Computed values

When ordered Sn$_{0.125}$Si$_{0.875}$ (P3m1) (with the lattice vectors of GeSi$_7$) is calculated with GFN1-xTB (tight binding), the N(E) within ~0.2 eV of E$_F$ is 0.080 states/eV per atom.

When TiRu (Pm$\bar{3}$m) (with the lattice vectors of HfRu) is calculated with DFT (PBEsol), the N(E) within ~0.2 eV of E$_F$ is 0.263 states/eV per atom, the mean Fermi velocity ⟨v$_F$⟩ is 6.119 10⁵ m/s, the arithmetic mean of the Voigt and Reuss shear moduli is 71.70 GPa, the Young's modulus (Voigt–Reuss–Hill average) is 176.8 GPa, the C11 is 262.3 GPa and the C12 is 34.07 GPa.